| Formula | Space group | System | Theory | Remark | Result |
|---|---|---|---|---|---|
| beta-silicon nitride | - | H_i–C_Si, net spin 1 μB at charge 0 and 0 μB at charge -1, in a metastable form at charge 0 | HISS | it has rearranged away from the named sites; one charge is never the lowest (negative U); this method missed its lab check | (0/1−) CTL above the VBM 2.31 eV; (0/1−) CTL below the CBM 4.32 eV |
| Σ75 (7-51)[11-2] symmetric tilt grain boundary in rock-salt TiC | - | - | r²SCAN | not checked against measurements | work of separation of the interface 3.94 J m-2 |
| amorphous indium gallium zinc oxide with an atomic ratio of In:Ga:Zn = 2:1:1 | - | O atom (bonded to 3 In; to 4 In without the defect; 2.84 Å from the defect) at an O vacancy holding one H (charge +1; as H on metal; the missing O was bonded to 3 In and 1 Ga; nearest metals In at 2.0 Å, Ga at 2.0 Å, In at 2.7 Å, In at 3.3 Å and Ga at 3.6 Å) | HSE06 on r2SCAN geometries | such values missed their lab check; a learned potential made the glass | nuclear quadrupole coupling constant C_Q of ¹⁷O 5.22 MHz |
| an adlayer of CH2CHCH2 on Si-terminated CoSi2(111) | - | 1.12 nm² cell | RPBE//rev-vdW-DF2 | not checked against measurements; the surface itself rearranges; the thin slab's top layer has slid | E_f per adsorbate at 4.5 nm⁻² (average, referenced to CH4(g) and H2(g)) 3.77 eV; E_f per adsorbate at 5.4 nm⁻² (average, referenced to CH4(g) and H2(g)) 3.87 eV; E_f per adsorbate at 6.3 nm⁻² (average, referenced to CH4(g) and H2(g)) 3.95 eV; E_f per adsorbate at 8.1 nm⁻² (average, referenced to CH4(g) and H2(g)) 4.13 eV |
| aqueous oxidation of the Si-Si bond of SiHF-Si on an edge of a ten-atom cage cut from silicon and capped with H, as on a (100) face (a cluster model of silicon) by peracetic acid | - | 3 further explicit waters, etchant at 1 mol/L, multistep oxidation | r2SCAN-D4/SMD//B3LYP-D4 | this method missed its lab check; a structure keeps a stray imaginary mode | ΔG(TS2) vs. separated reactants (Si–O forming, Si–Si and O–O breaking, 2 H transfers, 25 °C) 27.9 kJ mol⁻¹ |
| InGaZnO4 (amorphous, initially bare) after 2-for-1 substitution of Br for O at 6.0 O sites per square nanometer | - | removal of one surface atom as GaBr3(g), 1.16 nm² cell | HSE06//r2SCAN+rVV10 | not checked against measurements; a rebuilt layer, which a real surface needn't reach; an upper bound; one patch of a glass that a learned potential made | lowest-energy removal cost among the sites examined, any ligands taken off the surface 2.11 eV |
| alpha-cristobalite SiO2(101) with 4.9 surface Si-H sites/nm² | - | reaction Si-H* + MoOCl4 → Si-(MoOCl4·H)*, 1.63 nm² cell, gas at 10 Pa | transition-state theory on HSE06-D3(BJ)//r2SCAN+rVV10 | r2SCAN+rVV10 missed its lab check on sticking probabilities; with estimated vibrations | common logarithm of the forward reaction rate coefficient (per second, from the adsorbed state) at 250 °C -1.7 |
| gas-phase ion-pair formation e⁻ + ZnMe → Zn⁺ + CH3⁻ + e⁻ | - | - | B2GP-PLYP-D3(BJ)//ωB97X-D3(BJ) | not checked against measurements | 0 K thermochemical threshold energy 9.95 eV |
| RhAl (rhodium aluminide) | Pm-3m, cubic | manganese on an aluminum site at an antiphase domain boundary lying on (110), with a shift of 1/2[1-11], after sliding sideways from the ideal structure | r²SCAN | - | Bader charge on Mn at the site closest to the fault plane 0.78 e; d_min(Mn–X) at the site nearest the fault plane, X = any neighboring atom 2.578 angstrom; Bader charge of Mn far from the fault 0.84 e; nearest-neighbor distance of Mn far from the fault 2.616 angstrom; defect relaxation volume away from the fault, in the bulk-like region 1.5 Å^3 |
| gas-phase reaction Hf(CH3)2Cp2 + SiH3NHSiH3 → Hf(N(SiH3)2)(CH3)Cp2 + CH4 | - | second reactant: a molecular model of an imide bridge; surface modeled: silicon nitride | PW6B95-D3(BJ)//ωB97X-D3(BJ) | not checked against measurements | enthalpic barrier at 298 K from infinitely separated reactants along the singlet reaction path 39.5 kJ mol⁻¹ |
| reaction Ir(MeCp)(chd)* → Ir(cyclo[CH2CHCHCHCHCH])(MeCp)* + H* on Ir(111) precovered with 5.0 O per nm² | - | 1.61 nm² cell, chd: 1,3-cyclohexadiene | harmonic transition-state theory on rev-vdW-DF2 | this method missed its lab check on clean surfaces' barriers; any barrier to entering the layer is left out; may be too fast, as any rise to the separated fragments isn't counted | base-10 logarithm of the reaction probability per incident gas molecule at 300 °C, if not blocked by the layer 0.0 |
| hydroxylated α-Al2O3(0001) slab bearing 15.3 bridging OH per square nanometer of surface | - | band of the C-H stretch of CH3 bonded to O (one mode per cell) at the reacting site after the step O-H* + Hf(OMe)4 → O-Hf(OMe)3* + MeOH, 1.4 nm² cell | GGA-PBEsol | not checked against measurements; the product may have lower forms | surface-normal component of the infrared intensity per cell 8.5 km/mol |